Calculated properties

Compound	System	Theory	Remark	Bader charge of Ti (with the core hole, counting its charge) [e]
clean anatase TiO2(101)	surface Ti atom (bonded to 5 O, and to Cl of the adsorbate; 0.7 Å below the adsorbate-free surface's top heavy atom) beside reacted SiH2Cl2 (split into ClH2Si (on O and Ti) and Cl (on Ti)), surface coverage 0.86 nm⁻²	r²SCAN on r²SCAN+rVV10 geometries	other products may be lower; less sure, as electrons probably drifted into a level that the hole pulls down	2.06